First-principles data

Compound & Space group & Case & Functional & Remark & CBM effective mass [m₀] & experiment \\
\hline
C7BrF4N & Pna2_1 & at 4 GPa & HSE06+D3 & - & 2.57 & - \\
wurtzite CdTe & P63mc & +1.2% shear strain between [11-20] and [1-100] & PBEsol & - & 0.06 & unstrained CdTe (F-43m): electron mass = 0.11 m_e (298 K) \\
Mg2Zn3SSe4 & R3m & - & r2SCAN & - & 0.18 & - \\
Ba2SrBr6 & P-62m & - & r2SCAN+D3(BJ) & - & 0.54 & - \\
C16H11ClO & P1 & - & rVV10 & doubtful & 6.22 & - \\
lithium tantalate (LiTaO3) & Pnma & - & r2SCAN & - & 1.06 & - \\
C7H5P & Pc & +1% uniaxial strain along [010], other dimensions held & rVV10 & - & 2.10 & - \\
CsMnI3 & Pm-3m & - & PBEsol & - & 0.23 & - \\
Zn5In2S8 & I-4m2 & -1.6% uniaxial strain along [110] & PBEsol & - & 0.17 & - \\
Mg2SbAs3 & Cmc2_1 & at 2 GPa & mBJ & - & 0.44 & - \\
Zn8S6TeSe & Pm & - & PBEsol & - & 0.15 & - \\
β-tetrathiafulvalene (C6H4S4) & - & at 4.5 GPa & MVS & doubtful & 1.92 & - \\